First-principles data

detailed balance with unit sticking on rev-vdW-DF2 predicts that Al(CH3)2Cl* on Al/Co-terminated CoAl(110) (remark: this method missed its lab check on binding energies; some starts fell apart, so it may be short-lived) has a log10 of the rate constant for desorption in s⁻¹ at 200 °C of 1.4, a log10 of the rate constant for desorption in s⁻¹ at 300 °C of 4.2 and a log10 of the rate constant for desorption in s⁻¹ at 400 °C of 6.0.
rev-vdW-DF2//r2SCAN+rVV10 predicts that the reaction Al(acac)* + F* + Sn(acac)2(g) → Al(acac)2* + SnF(acac)(g) at a top Al atom (originally bonded to 3 O and 3 F) on fluorinated (0001)-oriented alpha-phase Al2O3, fluorine areal density 15.3×10¹⁴ cm⁻² (1.37 nm² slab cell) (remark: not checked against measurements; a state may be metastable) has an energy change on ligand uptake of -0.50 eV.
DFT (LDA) gives monoclinic P21/c ZrO2 co-doped with Y (12.5%) and Mo (6.25%) on the cation sublattice (no applied stress, one SQS realization with cell contents Zr26Y4Mo2O64) (remark: not checked against measurements) a tr(ε∞)/3 of 5.48.
HSE06 ΔSCF on r2SCAN geometries gives an O atom (neighbours Ga at 1.90 Å (which has 4 O), Zn at 1.96 Å (4 O), In at 2.13 Å (5 O), Zn at 2.14 Å (4 O); 2.1 Å from the defect) at an O vacancy (charge +2; the missing O was bonded to 1 Ga and 2 Zn; nearest metals Zn at 2.0 Å, Ga at 2.1 Å, Zn at 2.3 Å, In at 3.5 Å and Ga at 3.6 Å) in amorphous phase of In-Ga-Zn-O with 4:2:3 cation stoichiometry (remark: not checked against measurements; a learned potential made the glass; without the cell's charged background, about 0.2 eV higher per unit of positive charge) a XPS chemical shift ΔEb of the O 1s level relative to its mean in the defect-free film of 0.56 eV.